amorphous mixed oxide of indium, gallium and zinc in the atomic proportions 5:1:6, In atom (bonded to 6 O; 3.36 Å from the defect) at interstitial H (charge -1; as H on metal; nearest metals Zn at 1.6 Å, Zn at 1.7 Å, In at 3.1 Å, In at 3.4 Å and Zn at 3.4 Å) by r²SCAN (remark: such values missed their lab check, which had only other elements; a learned potential made the glass; usually not the lowest form at this charge; includes a lasting rearrangement of the glass) -> quadrupole coupling C_Q of ¹¹⁵In -188 MHz, field-gradient asymmetry η 0.79
amorphous indium zinc oxide with an atomic In:Zn ratio of 2:1, In atom (bonded to 5 O and 1 H; to 6 O without the defect; 1.88 Å from the defect) at an O vacancy holding two H (charge 0; as two H on metals; the missing O was bonded to 2 In and 2 Zn; nearest metals Zn at 2.1 Å, In at 2.3 Å, In at 2.5 Å, In at 3.0 Å and Zn at 3.3 Å) by r²SCAN (remark: such values missed their lab check, which had only other elements; a learned potential made the glass; includes a lasting rearrangement of the glass) -> quadrupole coupling C_Q of ¹¹⁵In -165 MHz, field-gradient asymmetry η 0.51
amorphous mixed oxide of indium, gallium and zinc in the atomic proportions 3:2:1, In atom (with a share of the trapped electrons; neighbours O at 2.14, 2.15, 2.18, 2.24 and 2.39 Å; nearest metal In at 3.11 Å; 1.97 Å from the defect) at an O vacancy with one H 2.8 Å away (charge -1; as H on metal; the missing O was bonded to 4 In; the metals nearest to the vacant site are In at 1.7 Å, In at 2.0 Å, In at 2.2 Å, In at 2.4 Å and Ga at 3.4 Å) by r²SCAN (remark: such values missed their lab check, which had only other elements; a learned potential made the glass; it may ionize in a larger cell; metals trap two of the electrons, and in HSE06 such forms are almost never as stable as charge +1; the sign means little, as η is near 1) -> quadrupole coupling C_Q of ¹¹⁵In -175 MHz, field-gradient asymmetry η 0.91
amorphous In-Ga-Zn oxide (In:Ga:Zn = 3:1:1), In atom (bonded to 6 O; 2.56 Å from the defect) at interstitial H (charge +1; as a hydroxyl; nearest metals In at 2.4 Å, Zn at 2.6 Å, In at 2.6 Å, In at 2.9 Å and Ga at 3.0 Å) by HSE06 on r2SCAN geometries (remark: such values missed their lab check, which had only other elements; a learned potential made the glass) -> quadrupole coupling C_Q of ¹¹⁵In 284 MHz
amorphous mixed oxide of indium, gallium and zinc in the atomic proportions 10:1:1, In atom (bonded to 5 O; to 6 O without the defect; 2.66 Å from the defect) at an O vacancy (charge +2; the missing O was bonded to 4 In; nearest metals In at 2.1 Å, In at 2.4 Å, In at 2.4 Å, In at 2.7 Å and In at 3.6 Å) by LAK on r2SCAN geometries (remark: such values missed their lab check, which had only other elements; a learned potential made the glass) -> quadrupole coupling C_Q of ¹¹⁵In -304 MHz
amorphous indium zinc oxide with an atomic In:Zn ratio of 5:1, In atom (bonded to 4 O; 3.70 Å from the defect) at interstitial H (charge -1; as H on metal; nearest metals In at 1.8 Å, In at 2.3 Å, In at 2.4 Å, In at 3.6 Å and In at 3.7 Å) by HSE06 on r2SCAN geometries (remark: such values missed their lab check, which had only other elements; a learned potential made the glass; usually not the lowest form at this charge; includes a lasting rearrangement of the glass) -> quadrupole coupling C_Q of ¹¹⁵In 255 MHz
amorphous indium gallium oxide with an atomic In:Ga ratio of 1:2, In atom (bonded to 6 O at 2.08 to 2.25 Å), undefected host, quenched structure no. 7 by r²SCAN (remark: such values missed their lab check, which had only other elements; a learned potential made the glass; the sign means little, as η is near 1) -> quadrupole coupling C_Q of ¹¹⁵In -233 MHz, field-gradient asymmetry η 0.93
amorphous indium gallium oxide with an atomic In:Ga ratio of 3:1, In atom (bonded to 5 O at 2.04 to 2.20 Å), undefected host, quenched structure no. 6 by HSE06 on r2SCAN geometries (remark: such values missed their lab check, which had only other elements; a learned potential made the glass) -> quadrupole coupling C_Q of ¹¹⁵In 296 MHz
amorphous indium gallium oxide with an atomic In:Ga ratio of 1:1, In atom (neighbours O at 2.08, 2.10, 2.12, 2.16 and 2.17 Å; nearest metal Ga at 3.26 Å; 1.92 Å from the defect) at an O vacancy (charge +2; the missing O was bonded to 1 In and 2 Ga; nearest metals Ga at 1.8 Å, In at 1.9 Å, Ga at 2.9 Å, Ga at 3.2 Å and In at 3.7 Å) by HSE06 on r2SCAN geometries (remark: such values missed their lab check, which had only other elements; a learned potential made the glass) -> quadrupole coupling C_Q of ¹¹⁵In 340 MHz, field-gradient asymmetry η 0.34
amorphous indium zinc oxide with an atomic In:Zn ratio of 1:5, In atom (bonded to 4 O and 1 H; to 4 O without the defect; 1.90 Å from the defect) at interstitial H (charge -1; as H on metal; nearest metals Zn at 1.7 Å, In at 1.9 Å, In at 2.8 Å, Zn at 2.8 Å and Zn at 2.9 Å) by LAK on r2SCAN geometries (remark: such values missed their lab check, which had only other elements; a learned potential made the glass; usually not the lowest form at this charge) -> quadrupole coupling C_Q of ¹¹⁵In 172 MHz
amorphous In-Ga oxide (In:Ga = 2:1), In atom (bonded to 5 O; to 6 O without the defect; 3.35 Å from the defect) at interstitial H (charge +1; as a hydroxyl; nearest metals In at 2.6 Å, In at 2.6 Å, In at 2.8 Å, Ga at 2.8 Å and Ga at 3.0 Å) by LAK on r2SCAN geometries (remark: such values missed their lab check, which had only other elements; a learned potential made the glass; the sign means little, as η is near 1) -> quadrupole coupling C_Q of ¹¹⁵In 158 MHz
amorphous indium zinc oxide with an atomic In:Zn ratio of 1:1, In atom (bonded to 5 O at 2.11 to 2.18 Å), undefected host, quenched structure no. 6 by HSE06 on r2SCAN geometries (remark: such values missed their lab check, which had only other elements; a learned potential made the glass) -> quadrupole coupling C_Q of ¹¹⁵In 140 MHz